Computed values

| formula | symmetry | case | theory | remark | electron effective mass m* [m0] |
|---|---|---|---|---|---|
| YScIn2N4 | C2/m | - | PBE | - | 0.19 |
| PbSnS2 | P21/m | sheet, 3 layers | GLLB-SC | doubtful: the cells may differ in a second way, such as a distortion that only some of them made, so their differences needn't come from the stated change | 0.26 |
| MnBi₂Te₄ | #166 | - | PBE+D3(BJ) | doubtful: the gap is so narrow that the bands may be inverted | 0.78 |
| SnBiSbTe₄ | #160 | two-dimensional structure, 1-layer-thick film | LDA | - | 0.10 |
| Mg5Zn2O7 | C2/m | - | PBE | - | 0.31 |
| K5Cl3Br2 | Immm | - | PBEsol | - | 0.41 |
| ScInAl₂O₆ | #146 | - | LDA | - | 0.40 |
| Ti₄PdPt₃Si₄ | #215 | - | r2SCAN | - | 0.55 |
| In₂GaSc₃N₆ | #157 | - | PBE | - | 0.20 |
| Mg2SnBr6 | C2/m | - | r2SCAN+D3(BJ) | - | 1.17 |
| YInSc₂N₄ | #25 | - | WC | - | 0.26 |
| PtAsF | #156 | - | r2SCAN+rVV10 | - | 0.71 |
| Cs3KAg2Bi2 | Pm | - | PBEsol | - | 0.18 |
| MgCl2 | Pmma | sheet, 3 layers | rev-vdW-DF2 | - | 0.36 |
| ordered WS₁.₅Te₀.₅ | #26 | two-dimensional structure, number of layers: 2 | r2SCAN+D3(BJ) | - | 0.44 |
| Na3BSe3 | C2/c | - | PBEsol | - | 1.34 |